Calculated properties

With transition-state theory on r²SCAN+rVV10, we obtain for the reaction O-H* + MoOF4 → O-MoOF3* + HF at a full inhibitor layer of (dimethylamino)trimethylsilane (bound by SiMe3(NMe2) + H* → SiC3H9* + C2H7N; 2.8 per nm²), less one molecule per cell, on amorphous SiO$_{2}$ with 4.1×10¹⁴ OH/cm² (1.45 nm² cell, gas at 10 Pa) (remark: not checked against measurements; one patch of a glass that a learned potential made; the slab has a lower form; with estimated vibrations) an Arrhenius activation energy of the surface reaction starting from the adsorbed state at 400 °C of 1.00 eV, a log10 A (s⁻¹), reaction from the adsorbed state, 400 °C of 13.2, a base-10 logarithm of the unimolecular rate constant from the adsorbed state in s⁻¹ at 400 °C of 5.7, a log10 of the rate constant of the reverse reaction in s⁻¹ at 400 °C of 7.9, a −k$_{B}$ d ln k$_{des}$/d(1/T) of the gaseous product at 400 °C of 0.71 eV and a log10 of the product desorption prefactor in s⁻¹ (400 °C) of 15.1.